Task: estimate the GGA-PBEsol result for ScRhIn5 in P4/mmm.
Answer: unit-cell edge length a 4.539 Å, unit-cell parameter c 7.243 Å, density ρ 8.035 g cm⁻³ and average nearest-neighbor distance 2.829 Å

Task: estimate the SevenNet-l3i5 (machine-learned potential) result for pentlandite-type Co9Se8.
Answer: formation enthalpy -0.31 eV per atom
Measurements on Co9Se8 (Fm-3m) find a formation enthalpy of -617.6 kJ/mol (298.15 K, direct synthesis calorimetry).

Q: What does PET-OMat-S+D3(BJ) (machine-learned potential) give for AuS2Cl in C2221 (remark: without LO-TO splitting)?
A: The ω_max(Γ) is 642 1/cm.

Q: What does r²SCAN give for Au4Ga3Bi3 in P3m1 (-0.5% isotropic strain within the (0001) plane)?
A: The density of electronic states g(E) within roughly 0.2 eV on either side of the Fermi level is 0.398 states/eV per atom, the strain-induced change in total energy is 0.340 meV per atom and the average of the two in-plane principal stresses (tension taken as positive) is -0.467 GPa.

Q: What does PET-OMat-S (machine-learned potential) give for TaOsAgO6 in P312 (-1% isotropic strain within the (0001) plane)?
A: The average volume per atom is 13.1 Å^3/atom.

Q: What does PET-OMat-S (machine-learned potential) give for Cr3Re4 in I4/mmm?
A: The average volume per atom is 13.6 Å^3/atom.

Task: estimate the MACE-MPA-0 (machine-learned potential) result for VTi5Al2 in R-3m (remark: without LO-TO splitting).
Answer: ω_max(Γ) 318 1/cm

Q: What does HSE06 give for Ca3YPt4 in I4/mmm (+0.75% [001] uniaxial strain)?
A: The average volume per atom is 21.3 Å^3/atom.

Q: What does MS1 give for sodium trichloride in R-3m (+0.5% [1-100] uniaxial strain) (remark: doubtful: the cells may differ in a second way, such as a distortion that only some of them made, so their differences needn't come from the stated change)?
A: The theoretical min. direct gap is 3.083 eV.

Q: What does LAK give for KMnBiCl6 in P312 (in the ferromagnetic phase) (remark: doubtful: it includes the strain energy of another functional's geometry)?
A: The formation enthalpy is -1.67 eV per atom.

Task: estimate the RS-DDH result for C11H8BrN3O in P-1 (under 4 GPa).
Answer: theoretical band-gap energy 3.80 eV

Q: What does v2-sregTM give for CrFe3Te4 in P-43m (-3% isotropic strain within the (001) plane) (remark: doubtful: the cells may be in different spin or electronic states, so their differences needn't come from the stated change)?
A: The density of electronic states g(E) within roughly 0.2 eV on either side of the Fermi level is 0.576 states/eV per atom, the spin polarization ratio near the Fermi energy is -29.62 % and the largest atomic spin magnetic moment is 2.342 μ_B.

Task: estimate the r²SCAN result for Sr3CoVO6 in R-3c.
Answer: largest atomic spin magnetic moment 2.360 μ_B

Q: What does r²SCAN give for RhAlCu2 in Pmm2 (-2% isotropic strain within the (001) plane)?
A: The unit-cell edge length a is 2.676 Å, the lattice parameter b is 8.051 Å, the unit-cell parameter c is 4.669 Å, the density ρ is 8.484 g cm⁻³, the average nearest-neighbor distance is 2.494 Å and the smallest first-neighbour distance of rhodium is 2.519 Å.

Task: estimate the PET-OMat-S (machine-learned potential) result for TaNb3Co2Si4 in C2.
Answer: bulk elastic modulus 205 GPa

Task: estimate the HSE06+D3(BJ) result for C7H5Br2NO2 in P-1 (-2% uniaxial strain along [001]) (remark: doubtful).
Answer: average electron effective mass 5.25 m₀

Q: What does GGA-PBEsol give for Sc2MnAgC in P4/mmm (+2.25% shear deformation between [001] and [110])?
A: The magnetization M is 0.00 Bohr magnetons per atom.

Q: What does MACE-MPA-0 (machine-learned potential) give for Pt2Ni3Pb4 in P3m1?
A: The lowest zone-center optical phonon frequency (negative if imaginary) is 42.61 1/cm.

Task: estimate the HSE06 result for RbKMgSnTe4 in P422.
Answer: E − E(I222 ordering) 9.732 meV per atom

Task: estimate the WC result for VCrMnGe in F-43m (-2.4% uniaxial strain along [110]) (remark: doubtful: differences from other cells or methods may come from unequal k-meshes, smearings or other settings).
Answer: spin polarization ratio near the Fermi energy -57.43 %, largest atomic spin magnetic moment 1.199 μ_B, magnetocrystalline anisotropy energy E_MCA (positive favors an easy axis) -0.003 meV per atom and volumetric magnetocrystalline anisotropy K_mc (positive for easy axis, negative for easy plane) -0.046 MJ/m³

Task: estimate the r²SCAN result for Co2PdGeSi2 in P4/mmm.
Answer: density of electronic states g(E) within roughly 0.2 eV on either side of the Fermi level 0.352 states/eV per atom, spin polarization ratio near the Fermi energy -10.57 % and largest atomic spin magnetic moment 0.778 μ_B

Q: What does GGA-PBEsol give for La3Cu2Sn4 in C2/m (using the La3Au2Sn4 cell parameters)?
A: The Θ_D (elastic) is 244.4 K.

Task: estimate the r²SCAN result for BaMnOsO6 in P312 (-3% biaxial strain in the (0001) plane).
Answer: average volume per atom 14.0 Å^3/atom

Q: What does r²SCAN give for HfVMo2N4 in P3m1 (+0.5% isotropic strain within the (0001) plane)?
A: The unit-cell edge length a is 2.900 Å, the unit-cell parameter c is 11.18 Å, the density ρ is 9.734 g cm⁻³, the average nearest-neighbor distance is 2.156 Å, the smallest first-neighbour distance of nitrogen is 2.084 Å and the longest N–X distance (X = first-shell neighbor) is 2.254 Å.

Q: What does PET-MAD-S 1.6 (machine-learned potential) give for In2Ga2Al2AsN5 in C2?
A: The average volume per atom is 13.9 Å^3/atom.

Q: What does GGA-PBEsol give for CdSnCl6 in R-3?
A: The bulk elastic modulus is 26 GPa.

Q: What does LDA give for La4SnPbO10 in P2/m (+4.5% uniaxial strain along [010], other dimensions held)?
A: The m_h* (harmonic average over directions) is 1.035 m₀.

Task: estimate the r²SCAN+rVV10 result for TiMnTe4 in P-3m1 (+3% biaxial strain in the (0001) plane, other dimensions held).
Answer: density of electronic states g(E) within roughly 0.2 eV on either side of the Fermi level 0.510 states/eV per atom, spin polarization ratio near the Fermi energy 60.92 %, largest atomic spin magnetic moment 3.657 μ_B, strain-induced change in total energy 13.75 meV per atom and average of the two in-plane principal stresses (tension taken as positive) 2.526 GPa

Task: estimate the HSE06 result for InBiSe2 in R3m (+1% [1-100] uniaxial strain).
Answer: theoretical band-gap energy 0.61 eV

Q: What does HSE12 give for platinum diselenide in P63/mmc?
A: The theoretical band-gap energy is 0.00 eV.
Experimentally, PtSe2 (1T, P-3m1) has a band gap of 0.62 eV (film, bilayer, scanning tunneling spectroscopy).

Q: What does HISS give for TaCo2 in Fd-3m (under 12 GPa)?
A: The magnetization M is 0.67 Bohr magnetons per atom.

Task: estimate the r²SCAN result for Hf3Zr3GeSi2 in P-62m (+0.5% isotropic strain within the (11-20) plane).
Answer: perpendicular strain ε_⊥ along the (11-20) normal -0.380 %